Calculated properties

SevenNet-l3i5 (machine-learned potential) gives Zn4STe3 [Cm] a B0 of 49 GPa.

PBEsol predicts that the (001) face of Cu2ZrS3 (copper zirconium sulfide) [C2/m] (slab thickness = 12.8 Å) has an E_surf of 0.47 J/m².

PBEsol predicts that Hf2Ir2Co2InGa [P-4m2] has a length of lattice vector a of 4.403 Å and a unit cell dimension c of 6.271 Å.

r²SCAN predicts that the (11-20) face of FePtPdNi intermetallic [R3m] (slab thickness = 6.7 Å) has an E_surf of 1.94 J/m².

PBEsol predicts that the (100) face of Y2Al3Si2 (yttrium aluminum silicide) [C2/m] (slab thickness = 5.0 Å) (remark: doubtful) has a work function φ of 3.69 eV.

r²SCAN gives a neutral Nb vacancy in NbPtGe [P-6m2] (36-atom cell, from the pure elements) a formation energy of 0.41 eV.

rMS-RPBEl gives a (0001)-cut slab of Al (aluminium) (approximately 14 Å thick, with Ag on the outermost Al sites) (remark: doubtful) an average DOS within approximately ±0.2 eV of the Fermi level of 0.483 states/eV per atom.

r²SCAN predicts that a substitutional F impurity at the O site (next to 2 Mn and 1 Pd) in a sheet of MnPdO4 (manganese palladium oxide) (on 1 of 24 sublattice sites) (remark: not the ground state) has a CBM depth below vacuum of 6.54 eV.

r2SCAN+D3(BJ) gives a substitutional Se impurity at the O site (next to 1 Te) in γ-tellurium(IV) oxide (on 1 of 16 sublattice sites) (remark: doubtful: it includes the strain energy of another functional's geometry) a substitution energy of 2.52 eV.

r²SCAN predicts that LaF3 (lanthanum(III) fluoride) [P63/m] has a length of lattice vector a of 6.261 Å and a unit cell dimension c of 3.886 Å.

HSE06 gives PdCu2In intermetallic [P4/mmm] an average DOS within approximately ±0.4 eV of the Fermi level of 0.293 states/eV per atom.

r²SCAN predicts that a neutral Pb-site vacancy (site 2 of 2) in MgPb3Sn2Te6 (magnesium lead tin telluride) [P-1] (cell size N_atoms = 36) has a mean radial displacement of the defect's first coordination shell (positive outward) of 0.048 Å and a maximum displacement of a host atom from its unrelaxed position of 0.175 Å.